First-principles data

LDA gives CdCN2 [R-3m] (+3.6% shear strain between [11-20] and [1-100]) a lowest zone-center optical phonon frequency (negative if imaginary) of 192.3 cm^-1, an average ε∞ of 4.711 and an isotropically averaged refractive index n(λ → ∞) of 2.171.

PBEsol predicts that In2Ga5P3As4 [No. 160] has a lowest zone-center optical phonon frequency (negative if imaginary) of 30.86 cm^-1.

r²SCAN gives strontium aluminosilicate (SrAl2Si2O8) [No. 147] (at the lattice parameters of BaAl2Si2O8) a lowest zone-center optical phonon frequency (negative if imaginary) of 77.46 cm^-1.

r²SCAN gives Zn3MoO6 [No. 148] a lowest zone-center optical phonon frequency (negative if imaginary) of -110.0 cm^-1.

HSE06 gives wurtzite zinc(II) sulfide [No. 186] (shear strain of +4.5% between the [1-100] and [0001] directions) a lowest zone-center optical phonon frequency (negative if imaginary) of 72.53 cm^-1.

MACE-MPA-0 (machine-learned potential) predicts that D022 vanadium trialuminide (uniaxial strain ε = -0.8% along [100]) has a lowest zone-center optical phonon frequency (negative if imaginary) of 196.9 cm^-1.

PBEsol predicts that Mg5HgO6 [No. 12] has a lowest zone-center optical phonon frequency (negative if imaginary) of 108.7 cm^-1.

MACE-MPA-0 (machine-learned potential) predicts that ordered Hg0.5Cd0.5Se [No. 160] has a lowest zone-center optical phonon frequency (negative if imaginary) of 20.49 cm^-1.

PET-OMat-S (machine-learned potential) predicts that La2Pd3NiAl2 [No. 156] has a lowest zone-center optical phonon frequency (negative if imaginary) of 53.19 cm^-1.

SevenNet-0+D3(BJ) (machine-learned potential) predicts that In3Ga3SSe5 [No. 8] (+1.5% (001) biaxial strain) has a lowest zone-center optical phonon frequency (negative if imaginary) of 34.17 cm^-1.

rVV10 gives PtPdS4 [No. 14] a lowest zone-center optical phonon frequency (negative if imaginary) of 16.02 cm^-1.

PET-MAD-S 1.6 (machine-learned potential) gives Al5P2AsN2 [No. 119] a lowest zone-center optical phonon frequency (negative if imaginary) of 90.17 cm^-1.